Computed values

Task: estimate the B2GP-PLYP-D3(BJ)//ωB97X-D3(BJ) result for the gas-phase dissociative electron attachment e⁻ + La(OEt)3 → La(OEt)2⁻ + OEt (remark: not checked against measurements; a structure keeps a stray imaginary mode).
Answer: 0 K thermochemical threshold energy 3.98 eV

Q: What does PBE0-D3(BJ)//ωB97X-D3(BJ) give for dissociative ionization of gaseous TeCl(NiPr2) into Te(NiPr2) + Cl⁺ + 2 e⁻ by electron impact (remark: not checked against measurements)?
A: The 0 K thermochemical threshold energy is 15.72 eV.

Q: What does CCSD(T)//ωB97X-D3(BJ) give for the gas-phase ion-pair formation e⁻ + Sn(OH)(Me-amd) → Sn(OH)⁺ + Me-amd⁻ + e⁻ (Me-amd: N,N'-dimethylacetamidinato) (remark: not checked against measurements)?
A: The 0 K thermochemical threshold energy is 8.55 eV.

Task: estimate the B2GP-PLYP-D3(BJ)//ωB97X-D3(BJ) result for gas-phase electron-impact dissociative ionization of MoCl5·THF to MoCl5⁺ + neutral THF, with 2 electrons outgoing (thf: tetrahydrofuran) (remark: not checked against measurements).
Answer: 0 K thermochemical threshold energy 9.85 eV

Q: What does B2GP-PLYP-D3(BJ)//ωB97X-D3(BJ) give for the gas-phase dissociative electron attachment e⁻ + TiH(iPr)3 → TiH(iPr)2⁻ (rearranged) + iPr (remark: not checked against measurements)?
A: The 0 K thermochemical threshold energy is 1.99 eV.

Task: estimate the r2SCAN-D4//ωB97X-D3(BJ) result for the gas-phase dissociative electron attachment e⁻ + YCp2(SiH3) → YCp(SiH3)⁻ + Cp (remark: not checked against measurements).
Answer: 0 K thermochemical threshold energy 3.57 eV

Q: What does B2GP-PLYP-D3(BJ)//ωB97X-D3(BJ) give for the gas-phase dissociative electron attachment e⁻ + NbCl5(NCMe) → NbCl4(NCMe) + Cl⁻ (NCMe: acetonitrile) (remark: not checked against measurements)?
A: The 0 K thermochemical threshold energy is -0.52 eV.

Q: What does PBE0-D3(BJ)//ωB97X-D3(BJ) give for the gas-phase ion-pair formation e⁻ + Fe(CO)4(NMe3) → Fe(CO)4⁻ + NMe3⁺ + e⁻ (remark: not checked against measurements; the double hybrid and the other functionals disagree)?
A: The 0 K thermochemical threshold energy is 6.38 eV.

Task: estimate the PBE0-D3(BJ)//ωB97X-D3(BJ) result for the gas-phase dissociative ionization e⁻ + TeCl(NEt2) → TeCl + NEt2⁺ (rearranged) + 2 e⁻ (remark: not checked against measurements).
Answer: 0 K thermochemical threshold energy 7.07 eV

Q: What does CCSD(T)//ωB97X-D3(BJ) give for the gas-phase dissociative ionization e⁻ + BCl2(NMe2) → BCl2 + NMe2⁺ (rearranged) + 2 e⁻ (remark: not checked against measurements)?
A: The 0 K thermochemical threshold energy is 11.14 eV.

Task: estimate the B2GP-PLYP-D3(BJ)//ωB97X-D3(BJ) result for the gas-phase dissociative ionization e⁻ + CoCp(PMe3) → Co(PMe3) + Cp⁺ + 2 e⁻ (remark: not checked against measurements; a ground state's spin is unsure).
Answer: 0 K thermochemical threshold energy 12.36 eV

Task: estimate the r2SCAN-D4//ωB97X-D3(BJ) result for the gas-phase dissociative ionization e⁻ + Fe(C6H6)(C4H6) → Fe(C6H6) + 1,3-C4H6⁺ + 2 e⁻ (ligand: butadiene) (remark: not checked against measurements; the double hybrid and the other functionals disagree).
Answer: 0 K thermochemical threshold energy 11.35 eV

Task: estimate the PBE0-D3(BJ)//ωB97X-D3(BJ) result for the reaction TeCl(NiPr2)(g) + e⁻ → TeCl⁻(g) + NiPr2(g) (remark: not checked against measurements).
Answer: 0 K thermochemical threshold energy -0.31 eV

Q: What does B2GP-PLYP-D3(BJ)//ωB97X-D3(BJ) give for the gas-phase dissociative ionization e⁻ + Cr(CO)4(NCMe) → Cr(CO)3(NCMe)⁺ (rearranged) + CO + 2 e⁻ (NCMe: acetonitrile) (remark: not checked against measurements; a ground state's spin is unsure)?
A: The 0 K thermochemical threshold energy is 8.70 eV.

Q: What does CCSD(T)//ωB97X-D3(BJ) give for the gas-phase dissociative ionization e⁻ + HfCl2(OMe)2 → HfCl(OMe)2 + Cl⁺ + 2 e⁻ (remark: not checked against measurements)?
A: The 0 K thermochemical threshold energy is 18.22 eV.

Task: estimate the CCSD(T)//ωB97X-D3(BJ) result for dissociative ionization of gaseous AsH2(NiPr2) into AsH(NiPr2) + H⁺ + 2 e⁻ by electron impact (remark: not checked against measurements).
Answer: 0 K thermochemical threshold energy 16.37 eV

Task: estimate the r2SCAN-D4//ωB97X-D3(BJ) result for the gas-phase dissociative ionization e⁻ + Ge(hmds)2 → Ge(hmds)⁺ + hmds + 2 e⁻ (hmds: bis(trimethylsilyl)amido) (remark: not checked against measurements).
Answer: 0 K thermochemical threshold energy 9.04 eV

Q: What does CCSD(T)//ωB97X-D3(BJ) give for the gas-phase dissociative electron attachment e⁻ + SnMe2(NMe2) → SnMe(NMe2) + CH3⁻ (remark: not checked against measurements)?
A: The 0 K thermochemical threshold energy is 1.11 eV.

Task: estimate the r2SCAN-D4//ωB97X-D3(BJ) result for electron attachment to an isolated Cr(OAc)3 molecule with dissociation into neutral Cr(OAc)2 and the OAc⁻ anion (remark: not checked against measurements).
Answer: 0 K thermochemical threshold energy 0.83 eV

Q: What does r2SCAN-D4//ωB97X-D3(BJ) give for the gas-phase dissociative ionization e⁻ + LaCp2(SH) → LaCp2⁺ + SH + 2 e⁻ (remark: not checked against measurements)?
A: The 0 K thermochemical threshold energy is 8.63 eV.

Task: estimate the r2SCAN-D4//ωB97X-D3(BJ) result for the gas-phase dissociative ionization e⁻ + Pd(OH)(dmap) → Pd(OH)⁺ + dmap + 2 e⁻ (dmap: 1-dimethylamino-2-propoxo) (remark: not checked against measurements; the double hybrid and the other functionals disagree).
Answer: 0 K thermochemical threshold energy 11.90 eV

Q: What does ωB97M-V//ωB97X-D3(BJ) give for the gas-phase dissociative electron attachment e⁻ + MnEt(CO)4 → MnEt(CO)3⁻ + CO (remark: not checked against measurements; the double hybrid and the other functionals disagree)?
A: The 0 K thermochemical threshold energy is 0.01 eV.

Task: estimate the B2GP-PLYP-D3(BJ)//ωB97X-D3(BJ) result for the gas-phase ion-pair formation e⁻ + PdCl2(tmeda) → PdCl2⁻ + tmeda⁺ + e⁻ (tmeda: tetramethylethylenediamine) (remark: not checked against measurements).
Answer: 0 K thermochemical threshold energy 6.36 eV

Task: estimate the CCSD(T)//ωB97X-D3(BJ) result for the gas-phase ion-pair formation e⁻ + La(SiMe3)Cl2 → La(SiMe3)Cl⁺ (rearranged) + Cl⁻ + e⁻ (remark: not checked against measurements).
Answer: 0 K thermochemical threshold energy 7.09 eV

Task: estimate the r2SCAN-D4//ωB97X-D3(BJ) result for the gas-phase dissociative ionization e⁻ + Al(OH)(Me-amd)2 → Al(OH)(Me-amd)⁺ + Me-amd + 2 e⁻ (Me-amd: N,N'-dimethylacetamidinato) (remark: not checked against measurements).
Answer: 0 K thermochemical threshold energy 9.76 eV

Task: estimate the PBE0-D3(BJ)//ωB97X-D3(BJ) result for the gas-phase dissociative ionization e⁻ + NEtMe2 → NMe2⁺ (rearranged) + C2H5 + 2 e⁻ (parent molecule: ethyldimethylamine).
Answer: 0 K thermochemical threshold energy 8.99 eV

Q: What does r2SCAN-D4//ωB97X-D3(BJ) give for the gas-phase dissociative ionization e⁻ + La(OH)(OiPr)2 → La(OH)(OiPr)⁺ + OiPr + 2 e⁻ (remark: not checked against measurements)?
A: The 0 K thermochemical threshold energy is 9.26 eV.

Task: estimate the PBE0-D3(BJ)//ωB97X-D3(BJ) result for the gas-phase dissociative ionization e⁻ + AsH(NEt2)2 → As(NEt2)2 + H⁺ + 2 e⁻ (remark: not checked against measurements).
Answer: 0 K thermochemical threshold energy 16.35 eV

Task: estimate the CCSD(T)//ωB97X-D3(BJ) result for the gas-phase ion-pair formation e⁻ + PGMEA → CH3OCH2C(CH3)OC(O)CH3⁺ + H⁻ + e⁻ (parent molecule: 1-methoxy-2-propyl acetate) (remark: not checked against measurements).
Answer: 0 K thermochemical threshold energy 9.68 eV

Task: estimate the PBE0-D3(BJ)//ωB97X-D3(BJ) result for the gas-phase dissociative ionization e⁻ + MnCp(CO)(CNMe) → Mn(CO)(CNMe) + Cp⁺ + 2 e⁻ (CNMe: methyl isocyanide) (remark: not checked against measurements; a ground state's spin is unsure).
Answer: 0 K thermochemical threshold energy 11.58 eV

Q: What does B2GP-PLYP-D3(BJ)//ωB97X-D3(BJ) give for the gas-phase dissociative electron attachment e⁻ + Co(CO)2(NO)(NCMe) → Co(CO)2(NCMe)⁻ + NO (NCMe: acetonitrile) (remark: not checked against measurements; the double hybrid and the other functionals disagree)?
A: The 0 K thermochemical threshold energy is -2.70 eV.

Q: What does B2GP-PLYP-D3(BJ)//ωB97X-D3(BJ) give for the gas-phase ion-pair formation e⁻ + W(CO)5(PMe3) → W(CO)5⁻ + PMe3⁺ + e⁻ (remark: not checked against measurements)?
A: The 0 K thermochemical threshold energy is 8.08 eV.